DFT results

With r²SCAN+rVV10, we obtain for PdSe2Br2 (C2/m) a volume of 24.5 Å³/atom. With r²SCAN, we obtain for Ti2NbC3 (Pnma, No. 62) a volume of 10.5 Å³/atom. Calculations on BaScPt2Zn (I-4m2, No. 119) with r²SCAN yield a volume of 22.3 Å³/atom. Calculations on BaPtBi2 (Cmcm, No. 63) with r²SCAN+rVV10 yield a volume of 30.5 Å³/atom. With r²SCAN+rVV10, we obtain for La6YTe8 (Fm-3m, No. 225) a volume of 35.4 Å³/atom. With r²SCAN+rVV10, we obtain for La6Al2ON (Fm-3m, No. 225) a volume of 25.7 Å³/atom. Calculations on NaSeO2 (P2/c, No. 13) with r²SCAN+rVV10 yield a volume of 15.2 Å³/atom. With r²SCAN+rVV10, we obtain for Ba3Ga3As5 (R-3c, No. 167) a volume of 29.0 Å³/atom. Calculations on Pd5AlSb (P4/mmm) with r²SCAN yield a volume of 16.4 Å³/atom. With r²SCAN, we obtain for Zn11In3 (Immm, No. 71) a volume of 17.4 Å³/atom. Calculations on CsHS3 (P21, No. 4) with r²SCAN+rVV10 yield a volume of 26.6 Å³/atom. With r²SCAN, we obtain for Sc6P2Te3Se (C2/m, No. 12) a volume of 22.2 Å³/atom.